Relaxed structures from a DFT study of these cases:
- an O vacancy with added OH near the interface of SiO2 on Si(001) (model 2)
- an O vacancy near the interface of SiO2 on Si(001) (model 2)

They can include metastable forms and reference structures, such as a clean host or a free molecule. Learned potentials proposed many of the starting structures, and made any amorphous part.

A periodic cell (H7O84Si167, charge +1), relaxed in HSE06:
258
Lattice="12.1738 0 0 0 12.1738 0 0.0833 -0.0539 29.9199" pbc="T T T"
H 12.085 8.177 0.074
Si 9.037 6.962 0.241
Si 7.03 10.763 0.553
Si 4.088 5.263 0.686
O 7.822 7.945 0.692
Si 0.922 0.426 0.838
O 8.578 5.592 0.965
Si 10.038 3.028 1.112
O 3.857 6.81 1.087
Si 11.131 7.767 1.115
H 3.511 1.241 1.168
Si 4.899 1.768 1.243
Si 12.17 4.116 1.24
O 2.032 11.447 1.168
Si 10.903 11.659 1.286
O 2.965 9.115 1.905
Si 7.295 8.864 1.958
Si 6.141 0.065 2.224
Si 1.113 2.356 2.308
Si 8.716 4.605 2.259
Si 4.726 3.772 2.382
Si 3.521 7.668 2.43
Si 9.905 1.167 2.497
Si 12.027 6.085 2.484
Si 10.975 9.669 2.484
Si 2.498 10.579 2.468
Si 5.567 8.024 3.518
Si 7.913 0.68 3.646
Si 6.719 4.288 3.551
Si 9.01 9.209 3.632
Si 4.342 11.512 3.619
Si 2.939 3.022 3.682
Si 1.772 6.694 3.713
Si 10.251 5.477 3.841
Si 0.618 10.239 3.837
Si 11.629 1.834 3.882
Si 6.109 6.146 4.902
Si 3.659 1.18 4.971
Si 7.289 2.494 4.998
Si 4.916 9.733 5.022
Si 8.469 11.015 5.023
Si 2.37 4.854 5.05
Si 9.613 7.372 5.052
Si 0.025 12.125 5.128
Si 10.952 3.673 5.166
Si 1.197 8.446 5.173
Si 5.464 1.847 6.346
Si 4.267 5.497 6.305
Si 1.873 0.583 6.408
Si 9.091 3.053 6.428
Si 7.832 6.727 6.409
Si 11.474 7.91 6.432
Si 3.078 9.114 6.399
Si 6.68 10.38 6.403
Si 10.312 11.562 6.4
Si 0.597 4.29 6.485
Si 6.068 0.029 7.731
Si 4.856 3.675 7.707
Si 3.654 7.292 7.734
Si 9.717 1.213 7.759
Si 1.229 2.415 7.76
Si 8.476 4.893 7.76
Si 12.117 6.111 7.808
Si 7.254 8.557 7.767
Si 10.908 9.753 7.774
Si 2.453 10.94 7.761
Si 7.895 0.599 9.095
Si 11.566 1.798 9.108
Si 3.042 3.051 9.104
Si 6.661 4.265 9.111
Si 10.295 5.484 9.143
Si 1.806 6.741 9.104
Si 5.434 7.943 9.117
Si 9.082 9.152 9.122
Si 0.589 10.363 9.097
Si 4.258 11.593 9.102
Si 7.251 2.397 10.442
Si 10.923 3.621 10.444
Si 2.416 4.897 10.426
Si 6.065 6.12 10.447
Si 12.173 -0.017 10.505
Si 3.63 1.213 10.48
Si 9.7 7.342 10.472
Si 1.192 8.566 10.477
Si 4.837 9.784 10.469
Si 8.508 10.979 10.491
Si 5.447 1.796 11.842
Si 9.089 2.959 11.768
Si 0.584 4.276 11.759
Si 4.242 5.505 11.784
Si 7.876 6.75 11.814
Si 11.516 7.974 11.828
Si 3.001 9.226 11.831
Si 6.659 10.406 11.814
Si 1.829 0.582 11.878
Si 10.348 11.546 11.876
Si 8.44 4.816 13.017
Si 1.226 2.477 13.119
Si 4.855 3.666 13.126
Si 12.099 6.102 13.086
Si 3.633 7.37 13.078
Si 9.701 1.186 13.216
Si 7.3 8.625 13.166
Si 10.96 9.749 13.31
Si 6.004 12.148 13.258
Si 2.407 10.953 13.354
Si 1.776 6.767 14.344
Si 10.237 5.387 14.356
Si 5.448 7.995 14.435
Si 11.588 1.885 14.459
Si 3.055 3.064 14.478
Si 6.695 4.239 14.461
Si 7.85 0.549 14.577
Si 9.079 9.225 14.647
Si 0.566 10.382 14.783
Si 4.245 11.518 14.758
Si 9.167 7.062 15.578
Si 2.491 5.01 15.656
Si 6.206 6.181 15.668
Si 7.383 2.462 15.842
Si 10.958 3.695 15.824
Si 3.65 1.323 15.948
Si 12.156 0.221 15.999
Si 1.203 8.367 15.978
Si 4.878 9.573 16.105
Si 8.479 11.024 16.131
O 7.725 6.653 16.267
Si 0.559 4.728 16.99
Si 4.187 6.046 16.959
O 10.177 6.987 16.996
Si 10.11 0.294 17.202
Si 5.554 1.991 17.188
Si 9.34 2.613 17.18
Si 1.76 1.099 17.33
Si 11.944 6.974 17.292
Si 3.245 8.233 17.295
Si 6.785 9.977 17.527
H 9.663 7.191 17.842
O 5.293 3.329 18.07
O 6.015 0.839 18.231
H 2.114 0.059 18.324
Si 1.451 3.208 18.524
O 9.128 3.331 18.658
Si 4.317 4.473 18.653
O 11.73 7.548 18.8
O 10.628 9.987 18.787
O 2.998 8.485 18.904
O 2.896 3.779 19.024
Si 5.996 11.604 19.007
O 9.151 7.888 19.171
Si 7.554 8.449 19.295
Si 10.664 11.554 19.262
O 6.518 7.214 19.546
Si 10.647 8.546 19.486
O 4.506 11.366 19.592
O 0.544 3.048 19.844
O 12.146 11.875 19.842
O 5.014 5.049 19.986
Si 8.96 3.09 20.256
O 6.986 11.636 20.284
O 8.049 1.788 20.494
Si 3.029 8.323 20.522
H 7.596 9.254 20.529
O 9.604 11.789 20.463
Si 5.555 6.428 20.62
O 2.39 0.061 20.847
O 10.387 2.759 20.916
Si 8.203 0.254 20.976
O 8.303 4.368 20.998
O 4.259 7.348 20.95
O 11.145 8.723 20.987
Si 3.694 11.282 20.985
O 1.58 7.834 21.052
Si 0.816 0 21.201
Si 11.957 2.789 21.235
O 3.264 9.751 21.207
O 0.296 1.386 21.831
Si 0.144 7.924 21.801
O 6.437 5.984 21.902
O 11.724 6.431 21.875
O 4.609 11.706 22.233
O 0.067 3.905 22.335
Si 7.4 4.736 22.309
O 0.63 11.008 22.271
H 8.134 0.126 22.43
O 6.586 3.401 22.733
Si 12.005 5.332 23.016
O 0.204 8.678 23.23
O 8.293 5.169 23.585
Si 0.075 10.26 23.576
Si 4.643 0.003 23.776
O 5.002 1.567 23.752
O 1.167 5.811 23.754
O 10.726 10.756 23.802
Si 6.135 2.644 24.094
O 10.825 5.353 24.093
O 3.191 11.924 24.432
O 5.753 11.394 24.625
Si 9.445 4.789 24.665
O 7.374 1.88 24.811
O 9.607 3.182 24.784
O 8.233 10.63 24.798
O 0.984 10.586 24.871
O 3.252 5.222 25.022
O 5.62 6.357 24.959
O 6.345 8.878 24.975
Si 9.748 11.1 25.046
O 5.505 3.749 25.072
O 9.68 0.541 25.241
Si 1.674 5.417 25.223
Si 6.752 10.387 25.371
Si 8.861 1.921 25.462
Si 4.76 5.099 25.501
Si 2.409 11.023 25.513
O 0.984 3.999 25.633
Si 6.043 7.602 25.897
O 3.294 9.733 25.911
O 9.173 5.463 26.107
O 1.306 6.631 26.229
O 10.339 10.193 26.238
O 2.91 2.491 26.583
O 0.45 1.58 26.847
Si 1.375 2.933 26.795
O 7.354 7.241 26.765
O 4.833 7.912 26.916
O 2.168 11.807 26.899
O 8.758 2.22 27.041
O 6.678 10.552 26.996
O 4.75 5.159 27.114
H 3.613 2.643 27.22
Si 8.258 6.026 27.316
Si 3.727 9.008 27.3
O 12.031 8.518 27.516
Si 1.1 7.446 27.615
Si 11.146 9.891 27.592
Si 0.91 0.255 27.692
O 7.3 4.809 27.806
O 12.031 11.22 27.866
O 2.43 8.31 27.958
O 5.414 2.92 28.108
O 1.13 3.717 28.169
Si 5.761 4.509 28.174
O 5.488 0.294 28.286
O 4.434 10.047 28.332
Si 5.836 10.874 28.372
O 9.29 0.17 28.53
Si 8.862 1.729 28.559
O 9.131 6.599 28.556
O 0.911 6.3 28.759
O 10.02 9.81 28.776
Si 5.846 1.673 29.061
O 1.265 0.76 29.192
O 7.438 1.811 29.311
Si 1.289 4.809 29.324
O 9.843 2.672 29.426
O 5.459 5.135 29.62
Si 9.399 11.106 29.605
O 2.851 4.738 29.797

A periodic cell (H7O84Si167, net moment 1 μB), relaxed in HSE06:
258
Lattice="12.1738 0 0 0 12.1738 0 0.0833 -0.0539 29.9199" pbc="T T T"
H 12.084 8.164 0.058
Si 9.039 6.948 0.225
Si 7.031 10.75 0.54
Si 4.09 5.25 0.671
O 7.824 7.93 0.676
Si 0.925 0.414 0.824
O 8.582 5.576 0.944
H 3.516 1.23 1.144
Si 10.041 3.015 1.099
O 3.857 6.797 1.072
Si 11.133 7.755 1.103
Si 4.903 1.756 1.229
Si 12.173 4.105 1.229
O 2.034 11.433 1.153
Si 10.905 11.647 1.273
Si 7.298 8.849 1.946
O 2.967 9.103 1.889
Si 6.142 0.052 2.212
Si 8.719 4.594 2.245
Si 1.116 2.344 2.296
Si 4.729 3.76 2.368
Si 3.523 7.656 2.417
Si 9.908 1.154 2.483
Si 12.03 6.073 2.473
Si 10.977 9.657 2.472
Si 2.5 10.567 2.456
Si 6.723 4.277 3.538
Si 5.569 8.011 3.505
Si 7.916 0.668 3.634
Si 9.013 9.197 3.621
Si 4.342 11.499 3.608
Si 2.943 3.011 3.671
Si 1.775 6.683 3.702
Si 10.253 5.466 3.828
Si 0.621 10.227 3.826
Si 11.631 1.822 3.871
Si 6.111 6.135 4.891
Si 3.662 1.168 4.962
Si 7.292 2.483 4.987
Si 2.373 4.843 5.041
Si 9.616 7.36 5.041
Si 4.919 9.72 5.011
Si 8.471 11.003 5.012
Si 0.028 12.113 5.119
Si 10.954 3.662 5.154
Si 1.2 8.435 5.163
Si 5.468 1.836 6.337
Si 4.27 5.486 6.295
Si 1.875 0.572 6.399
Si 9.094 3.041 6.419
Si 7.834 6.714 6.399
Si 11.476 7.898 6.423
Si 3.081 9.101 6.39
Si 6.682 10.368 6.393
Si 10.313 11.551 6.391
Si 0.599 4.279 6.476
Si 6.071 0.018 7.721
Si 4.859 3.664 7.699
Si 3.658 7.28 7.727
Si 9.72 1.202 7.752
Si 1.23 2.404 7.753
Si 8.478 4.881 7.751
Si 12.119 6.1 7.801
Si 7.257 8.544 7.757
Si 10.91 9.741 7.766
Si 2.456 10.928 7.752
Si 7.897 0.588 9.089
Si 11.568 1.788 9.104
Si 3.044 3.044 9.096
Si 6.663 4.256 9.104
Si 10.296 5.473 9.136
Si 1.808 6.731 9.097
Si 5.439 7.93 9.111
Si 9.084 9.137 9.113
Si 0.59 10.352 9.089
Si 4.262 11.582 9.093
Si 7.254 2.388 10.433
Si 10.924 3.612 10.439
Si 2.417 4.888 10.422
Si 6.073 6.11 10.445
Si 3.63 1.203 10.47
Si 9.702 7.33 10.468
Si 1.192 8.557 10.472
Si 4.842 9.773 10.46
Si 8.514 10.965 10.48
Si 12.175 12.145 10.499
Si 5.447 1.789 11.831
Si 9.089 2.951 11.762
Si 0.58 4.278 11.757
Si 4.245 5.501 11.775
Si 7.884 6.733 11.819
Si 11.517 7.96 11.822
Si 3.003 9.218 11.82
Si 6.667 10.39 11.806
Si 1.831 0.576 11.873
Si 10.351 11.524 11.869
Si 8.457 4.802 13.03
Si 1.22 2.473 13.111
Si 4.849 3.658 13.115
Si 12.091 6.098 13.096
Si 3.633 7.366 13.07
Si 9.703 1.171 13.198
Si 7.313 8.615 13.166
Si 6.008 12.138 13.241
Si 10.966 9.729 13.311
Si 2.41 10.944 13.346
Si 1.771 6.777 14.334
Si 11.577 1.874 14.447
Si 6.686 4.235 14.446
Si 10.249 5.396 14.377
Si 5.446 7.998 14.414
Si 3.045 3.073 14.469
Si 7.854 0.539 14.559
Si 9.092 9.202 14.653
Si 4.256 11.511 14.745
Si 0.58 10.353 14.778
Si 2.468 5.021 15.649
Si 6.174 6.176 15.648
Si 9.146 7.042 15.601
Si 7.378 2.452 15.818
Si 10.963 3.679 15.814
Si 3.647 1.32 15.922
Si 12.162 0.203 15.97
Si 1.222 8.351 15.984
Si 4.907 9.576 16.097
Si 8.5 11.021 16.113
O 7.675 6.655 16.251
Si 4.165 6.058 16.934
Si 0.544 4.757 16.97
O 10.065 6.909 17.045
Si 9.336 2.605 17.144
Si 10.117 0.3 17.174
Si 5.547 1.993 17.162
Si 11.901 6.952 17.181
Si 1.757 1.091 17.301
Si 3.261 8.254 17.254
Si 6.808 9.986 17.504
H 9.568 7.11 17.886
O 5.302 3.343 18.031
O 5.993 0.852 18.226
H 2.118 0.043 18.287
Si 1.449 3.218 18.469
O 9.117 3.32 18.63
Si 4.312 4.477 18.614
O 11.692 7.556 18.709
O 10.602 9.997 18.754
O 3.028 8.508 18.873
O 2.902 3.763 18.988
Si 6.001 11.606 18.98
O 9.122 7.914 19.224
Si 10.661 11.557 19.231
Si 7.532 8.465 19.298
Si 10.644 8.544 19.431
O 6.513 7.207 19.523
O 4.516 11.347 19.576
O 0.556 3.046 19.806
O 12.147 11.862 19.82
O 5.007 5.04 19.96
Si 8.963 3.091 20.226
O 6.986 11.649 20.264
O 9.612 11.801 20.444
O 8.053 1.797 20.496
Si 3.037 8.321 20.481
H 7.507 9.264 20.538
Si 5.549 6.42 20.587
O 2.396 0.056 20.826
O 10.394 2.772 20.886
O 4.261 7.345 20.93
O 11.176 8.729 20.928
Si 8.207 0.257 20.954
O 8.306 4.369 20.976
O 1.592 7.816 21.011
Si 3.694 11.27 20.96
Si 0.818 0.003 21.17
Si 11.967 2.795 21.19
O 3.256 9.743 21.194
Si 0.155 7.923 21.747
O 0.3 1.391 21.796
O 11.725 6.434 21.85
O 6.427 5.974 21.878
O 4.606 11.693 22.215
O 0.076 3.906 22.301
Si 7.396 4.731 22.279
O 0.633 11.026 22.259
H 8.139 0.116 22.409
O 6.587 3.394 22.713
Si 12.005 5.33 22.981
O 0.215 8.676 23.183
Si 0.08 10.252 23.544
O 8.285 5.16 23.565
O 5.005 1.556 23.735
O 1.162 5.802 23.738
Si 4.643 -0.008 23.753
O 10.729 10.739 23.786
Si 6.136 2.636 24.071
O 10.823 5.342 24.061
O 3.193 11.916 24.419
Si 9.444 4.782 24.635
O 5.753 11.384 24.609
O 7.373 1.875 24.798
O 9.608 3.174 24.765
O 0.986 10.567 24.849
O 8.234 10.619 24.783
O 5.616 6.349 24.943
O 3.248 5.213 25.009
O 6.345 8.869 24.96
Si 9.75 11.089 25.024
O 5.5 3.739 25.051
O 9.68 0.53 25.22
Si 1.669 5.407 25.204
Si 8.863 1.912 25.441
Si 6.752 10.379 25.353
Si 4.757 5.088 25.482
Si 2.407 11.01 25.49
O 0.984 3.987 25.619
Si 6.043 7.592 25.881
O 3.296 9.722 25.892
O 9.175 5.456 26.082
O 1.302 6.619 26.215
O 10.337 10.185 26.223
O 2.909 2.476 26.578
O 7.354 7.229 26.747
O 0.451 1.569 26.834
Si 1.374 2.923 26.783
O 4.834 7.903 26.902
O 2.164 11.791 26.879
O 8.767 2.207 27.022
O 6.678 10.542 26.979
O 4.75 5.147 27.096
H 3.615 2.643 27.207
Si 8.261 6.015 27.294
Si 3.728 9 27.283
O 12.03 8.508 27.5
Si 1.099 7.436 27.599
Si 11.145 9.881 27.576
Si 0.912 0.243 27.677
O 7.301 4.798 27.785
O 2.43 8.301 27.939
O 12.029 11.21 27.852
O 5.415 2.91 28.093
O 1.126 3.708 28.156
Si 5.763 4.499 28.155
O 5.492 0.284 28.271
O 4.434 10.039 28.315
Si 5.839 10.864 28.357
O 9.292 0.159 28.516
Si 8.866 1.719 28.542
O 9.132 6.587 28.537
O 0.914 6.291 28.744
O 10.019 9.8 28.76
Si 5.849 1.663 29.046
O 1.269 0.746 29.176
O 7.441 1.805 29.29
Si 1.291 4.798 29.312
O 9.848 2.661 29.41
O 5.461 5.127 29.601
Si 9.4 11.095 29.592
O 2.854 4.727 29.777

A periodic cell (H7O84Si167, charge -1), relaxed in HSE06:
258
Lattice="12.1738 0 0 0 12.1738 0 0.0833 -0.0539 29.9199" pbc="T T T"
H 12.089 8.168 0.059
Si 9.041 6.943 0.214
Si 7.027 10.749 0.546
Si 4.098 5.253 0.682
O 7.83 7.927 0.675
Si 0.931 0.411 0.828
O 8.591 5.571 0.939
Si 10.044 3.011 1.099
O 3.879 6.802 1.079
Si 11.137 7.751 1.1
H 3.523 1.229 1.152
Si 4.91 1.756 1.238
Si 0.004 4.099 1.233
O 2.04 11.431 1.158
Si 10.909 11.644 1.273
Si 7.308 8.845 1.949
O 2.98 9.104 1.893
Si 6.148 0.051 2.222
Si 8.728 4.594 2.246
Si 1.125 2.34 2.301
Si 4.736 3.759 2.377
Si 3.536 7.659 2.426
Si 9.917 1.152 2.488
Si 12.039 6.072 2.473
Si 10.985 9.654 2.473
Si 2.508 10.567 2.464
Si 6.733 4.277 3.543
Si 5.582 8.014 3.514
Si 7.927 0.665 3.641
Si 9.023 9.195 3.625
Si 4.35 11.5 3.619
Si 2.951 3.008 3.68
Si 1.786 6.683 3.706
Si 10.264 5.464 3.83
Si 0.629 10.225 3.831
Si 11.642 1.818 3.877
Si 6.126 6.136 4.896
Si 3.674 1.168 4.975
Si 7.304 2.482 4.993
Si 2.384 4.843 5.047
Si 9.631 7.358 5.046
Si 4.934 9.723 5.023
Si 8.487 11 5.021
Si 0.042 12.11 5.13
Si 10.967 3.66 5.159
Si 1.215 8.435 5.171
Si 5.482 1.836 6.348
Si 4.285 5.488 6.3
Si 1.89 0.567 6.416
Si 9.108 3.039 6.425
Si 7.851 6.712 6.404
Si 11.493 7.895 6.432
Si 3.097 9.102 6.402
Si 6.7 10.369 6.406
Si 10.329 11.547 6.405
Si 0.612 4.277 6.483
Si 6.091 0.02 7.737
Si 4.878 3.67 7.704
Si 3.674 7.279 7.737
Si 9.732 1.201 7.762
Si 1.245 2.403 7.765
Si 8.498 4.881 7.757
Si 12.136 6.097 7.811
Si 7.277 8.541 7.765
Si 10.932 9.737 7.78
Si 2.479 10.925 7.775
Si 7.914 0.59 9.111
Si 11.58 1.785 9.115
Si 3.064 3.05 9.099
Si 6.684 4.257 9.112
Si 10.313 5.472 9.146
Si 1.826 6.728 9.11
Si 5.46 7.925 9.118
Si 9.103 9.131 9.123
Si 0.615 10.34 9.112
Si 4.291 11.579 9.117
Si 2.436 4.886 10.436
Si 3.658 1.219 10.474
Si 7.274 2.399 10.456
Si 10.942 3.612 10.452
Si 6.096 6.108 10.456
Si 9.724 7.328 10.482
Si 1.217 8.542 10.501
Si 4.875 9.76 10.48
Si 8.532 10.958 10.492
Si 12.19 12.142 10.508
Si 9.11 2.964 11.789
Si 0.596 4.28 11.772
Si 4.267 5.502 11.786
Si 7.905 6.735 11.832
Si 3.043 9.204 11.843
Si 6.704 10.364 11.838
Si 1.855 0.588 11.859
Si 5.465 1.803 11.856
Si 11.536 7.944 11.853
Si 10.37 11.501 11.881
Si 1.232 2.47 13.114
Si 8.491 4.825 13.06
Si 12.122 6.083 13.135
Si 3.666 7.346 13.108
Si 9.715 1.152 13.194
Si 4.868 3.678 13.152
Si 7.378 8.597 13.219
Si 6.021 12.129 13.238
Si 11.009 9.724 13.34
Si 2.422 10.963 13.317
Si 11.59 1.837 14.442
Si 10.253 5.409 14.44
Si 1.774 6.852 14.373
Si 3.037 3.101 14.489
Si 6.724 4.259 14.48
Si 5.504 7.976 14.456
Si 7.869 0.502 14.552
Si 9.178 9.114 14.725
Si 4.252 11.518 14.722
Si 0.663 10.302 14.769
Si 2.448 5.064 15.654
Si 6.304 6.199 15.742
Si 7.381 2.421 15.796
Si 10.944 3.615 15.817
Si 12.181 0.144 15.931
Si 3.64 1.323 15.914
Si 9.38 7.038 15.903
Si 1.017 8.305 16.05
Si 4.838 9.571 16.075
Si 8.503 10.964 16.101
O 7.8 6.629 16.389
Si 4.179 6.095 16.934
Si 0.477 4.75 16.958
Si 10.132 0.241 17.134
Si 5.538 2.011 17.146
Si 9.305 2.504 17.165
Si 3.142 8.264 17.204
Si 1.741 1.07 17.276
Si 6.739 9.992 17.474
Si 11.02 6.417 17.57
O 5.287 3.38 17.985
O 5.984 0.905 18.249
H 2.119 0.041 18.275
Si 1.398 3.193 18.421
O 10.089 5.339 18.433
Si 4.264 4.479 18.588
O 8.877 2.933 18.706
O 11.42 7.554 18.683
H 9.259 5.686 18.772
O 3.006 8.534 18.843
O 10.48 10.017 18.782
O 2.862 3.735 18.918
Si 6.002 11.633 18.95
Si 10.652 11.566 19.225
Si 7.328 8.473 19.303
O 6.384 7.135 19.443
O 8.911 8.025 19.396
Si 10.448 8.564 19.456
O 4.531 11.383 19.59
O 0.54 3.011 19.782
O 12.157 11.825 19.802
O 4.905 4.989 19.987
O 7.045 11.653 20.185
Si 8.885 2.992 20.314
Si 2.988 8.338 20.441
H 7.052 9.238 20.537
O 9.657 11.889 20.469
Si 5.453 6.39 20.56
O 2.39 0.066 20.84
O 8.037 1.761 20.914
O 10.374 2.831 20.887
O 8.217 4.338 20.943
O 4.173 7.323 20.918
O 11.089 8.747 20.926
Si 8.213 0.165 21.042
O 1.523 7.868 20.954
Si 3.688 11.276 20.954
Si 0.804 0.004 21.154
Si 11.947 2.801 21.165
O 3.246 9.749 21.172
Si 0.091 7.948 21.701
O 0.259 1.388 21.772
O 6.369 5.985 21.847
O 11.708 6.441 21.828
O 4.601 11.681 22.222
O 0.094 3.912 22.275
Si 7.332 4.74 22.252
O 0.622 11.044 22.266
H 8.105 11.928 22.441
O 6.498 3.437 22.738
Si 11.99 5.334 22.949
O 0.178 8.679 23.154
O 8.251 5.167 23.526
Si 12.232 10.249 23.529
O 1.131 5.803 23.739
Si 4.623 -0.015 23.755
O 4.969 1.552 23.75
O 10.71 10.743 23.788
O 10.795 5.331 24.021
Si 6.089 2.645 24.081
O 3.173 11.899 24.416
Si 9.41 4.789 24.595
O 5.736 11.388 24.623
O 9.57 3.182 24.749
O 7.338 1.888 24.799
O 0.964 10.545 24.846
O 8.218 10.603 24.803
O 3.216 5.221 25.027
O 5.593 6.339 24.96
O 6.314 8.867 24.965
Si 9.731 11.093 25.023
O 5.453 3.724 25.091
O 9.644 0.535 25.208
Si 1.633 5.411 25.203
Si 8.832 1.921 25.43
Si 6.731 10.375 25.36
Si 4.724 5.086 25.501
Si 2.382 10.996 25.483
O 0.955 3.99 25.63
Si 6.02 7.59 25.887
O 3.276 9.714 25.899
O 9.144 5.468 26.047
O 1.269 6.624 26.215
O 10.329 10.203 26.229
O 2.892 2.466 26.558
O 0.436 1.571 26.848
Si 1.363 2.922 26.783
O 7.337 7.237 26.751
O 4.816 7.901 26.916
O 2.142 11.785 26.87
O 8.759 2.21 27.016
O 6.658 10.534 26.988
O 4.719 5.15 27.116
H 3.603 2.633 27.182
Si 8.246 6.015 27.277
Si 3.709 8.999 27.29
O 12.012 8.51 27.507
Si 1.079 7.435 27.602
Si 11.131 9.887 27.579
Si 0.903 0.241 27.682
O 7.283 4.798 27.765
O 2.411 8.299 27.946
O 12.019 11.211 27.868
O 5.402 2.908 28.096
O 1.148 3.705 28.163
Si 5.749 4.497 28.156
O 5.481 0.282 28.28
O 4.415 10.039 28.323
Si 5.825 10.86 28.366
O 9.286 0.162 28.517
Si 8.861 1.722 28.537
O 9.121 6.575 28.525
O 0.902 6.285 28.745
O 10.004 9.801 28.761
Si 5.842 1.663 29.051
O 1.277 0.74 29.178
O 7.436 1.809 29.283
Si 1.294 4.798 29.318
O 9.843 2.661 29.409
O 5.467 5.12 29.609
Si 9.393 11.1 29.596
O 2.856 4.744 29.789
